Calculated properties

Formula  System  Method  Remark  Intrinsic-atomic-orbital (IAO) charge of O (ground state) [e]
SiO2-covered Si(110)  O atom (bonded to 2 Si at 1.62 Å with an angle of 121°; 5.1 Å into the amorphous SiO2 from the interface) in a stack  HSE06  one small model of the interface  -0.93
amorphous Al2O3 on an amorphous SiO2 substrate  O atom (bonded to 3 Al at 1.72 to 1.83 Å; 4.7 Å into the amorphous Al2O3 from the interface) in a stack  HSE06  one small model of the interface  -0.91
amorphous HfO2 on an amorphous SiO2 substrate  O atom (bonded to 3 Hf at 2.00 to 2.20 Å; 3.5 Å from the defect's centre; 4.3 Å into the amorphous HfO2 from the interface) at interstitial H (charge -1; 3.0 Å into the amorphous HfO2 from the interface) in a stack  HSE06  one small model of the interface  -0.73
HfO2/SiO2 gate stack on Si(110)  O atom (bonded to 2 Hf at 1.92 to 1.96 Å with an angle of 112°; 1.6 Å into the amorphous HfO2 from the SiO2/HfO2 interface nearest the channel's lower face) in a stack  HSE06  one small model of the interface  -0.71
amorphous ZrO2 on an amorphous Al2O3 substrate  O atom (bonded to 2 Al at 1.84 to 1.92 Å and 1 Zr at 2.10 Å; 2.2 Å from the defect's centre; 0.4 Å into the amorphous Al2O3 from the interface) at an O vacancy (charge +2; 0.6 Å into the amorphous ZrO2 from the interface) in a stack  HSE06  one small model of the interface; includes a wider rearrangement of the stack  -0.84
amorphous Hf0.5Zr0.5O2 on an amorphous SiO2 substrate  O atom (bonded to 2 Hf at 2.05 Å and 1 Zr at 2.15 Å; 1.4 Å into the amorphous Hf0.5Zr0.5O2 from the interface) in a stack  HSE06  one small model of the interface  -0.78
SiO2 on 4H-SiC(0001) and (000-1)  O atom (bonded to 2 Si at 1.61 Å with an angle of 160°; 3.1 Å from the defect's centre; 4.1 Å into the amorphous SiO2 from the interface at the Si face (0001) of 4H-SiC) at a C dangling bond (backed by three Si, a C adatom over a second-layer C) with added F (charge 0; 1.1 Å into the amorphous SiO2 from the interface at the Si face (0001) of 4H-SiC) in a stack  HSE06  one small model of the interface  -0.92
polar-oriented GaN with SiO2 overlayers  O atom (bonded to 2 Si at 1.64 to 1.65 Å with an angle of 142°; 6.2 Å into the amorphous SiO2 from the interface at the Ga face (0001) of GaN) in a stack  HSE06  one small model of the interface  -0.91
amorphous Al2O3 on amorphous In3GaZn2O8  O atom (bonded to 1 H at 1.00 Å, 1 Al at 2.04 Å and 2 In at 2.16 to 2.48 Å; bonded to the added H; 0.7 Å into the amorphous In3GaZn2O8 from the interface) at an O vacancy with added 2 H (charge +3; spin moment 1 μB; 1.9 Å into the amorphous In3GaZn2O8 from the interface) in a stack  HSE06  one small model of the interface; includes a wider rearrangement of the stack; the passivant doesn't stay bonded at the defect  -0.74
amorphous Al2O3 on an amorphous InGaZn4O7 substrate  O atom (bonded to 1 Al at 1.71 Å and 2 Zn at 1.90 to 1.93 Å; 4.3 Å from the defect's centre; 0.1 Å into the amorphous Al2O3 from the interface) at an O vacancy with 2 N in place of 2 O beside it (charge 0; 1.3 Å into the amorphous Al2O3 from the interface) in a stack  HSE06  one small model of the interface; includes a wider rearrangement of the stack; atoms move off their sites  -1.18
Al2O3 on the cation-terminated (001) face of In0.5Ga0.5As  O atom (bonded to 3 Al at 1.73 to 1.82 Å; 4.6 Å from the defect's centre; 4.2 Å into the amorphous Al2O3 from the interface) at an O vacancy (charge 0; 3.3 Å into the amorphous Al2O3 from the interface) in a stack  HSE06  one small model of the interface; the alloy is an ordered stand-in  -0.92
amorphous HfO2 on monolayer WS2  O atom (bonded to 1 H at 0.97 Å and 1 Hf at 1.93 Å with an angle of 124°; 1.4 Å into the amorphous HfO2 from the interface) in a stack  HSE06 on HSE06+D3(BJ) geometries  one small model of the interface  -0.77
amorphous HfO2 on an amorphous InGaZn4O7 substrate  O atom (bonded to 2 Zn at 2.02 to 2.04 Å and 2 Hf at 2.11 to 2.20 Å; 0.6 Å into the amorphous InGaZn4O7 from the interface) in a stack  HSE06  one small model of the interface  -1.05
amorphous Al2O3 on an amorphous InGaZnO4 substrate  O atom (bonded to 1 Al at 1.75 Å, 1 Zn at 1.93 Å and 1 In at 2.05 Å; 0.2 Å into the amorphous InGaZnO4 from the interface) in a stack  HSE06  one small model of the interface  -0.98
amorphous SiO2 on an amorphous InGaZnO4 substrate  O atom (bonded to 1 Ga at 1.83 Å, 1 Zn at 2.03 Å and 1 In at 2.15 Å; 2.7 Å from the defect's centre; 3.9 Å into the amorphous InGaZnO4 from the interface) at an O vacancy with added H (charge +3; 1.8 Å into the amorphous InGaZnO4 from the interface) in a stack  HSE06  one small model of the interface; includes a wider rearrangement of the stack; atoms move off their sites; the passivant doesn't stay bonded at the defect  -0.95
amorphous Al2O3 on bixbyite In2O3(001)  O atom (bonded to 2 Al at 1.77 to 1.79 Å and 2 In at 2.23 to 2.46 Å; 4.4 Å from the defect's centre; at the interface) at an O vacancy (charge +2; 1.2 Å into the amorphous Al2O3 from the interface) in a stack  HSE06  one small model of the interface  -0.87